Computed values

| crystal | space group | system | method | remark | change in formation energy at a hydrostatic volume change of -1.5% (charge -1, Fermi level at the valence band top) [meV] | change in formation energy at a hydrostatic volume change of +1.5% (charge -1, Fermi level at the valence band top) [meV] | change in formation energy at -2% biaxial strain in the (001) plane (charge -1, Fermi level at the valence band top) [meV] | change in formation energy at +2% biaxial strain in the (001) plane (charge -1, Fermi level at the valence band top) [meV] | change in formation energy at -1% strain under uniaxial stress along [100] in the most favourable orientation (charge -1, Fermi level at the valence band top) [meV] | change in formation energy at +1% strain under uniaxial stress along [100] in the most favourable orientation (charge -1, Fermi level at the valence band top) [meV] |
|---|---|---|---|---|---|---|---|---|---|---|
| wurtzite AlN | P63mc | C on N's site next to Y on Al's site, in its lowest form at each charge | HSE | the pair may not be bound; not checked against measurements | 323 | -317 | 1088 | -1096 | 195 | -200 |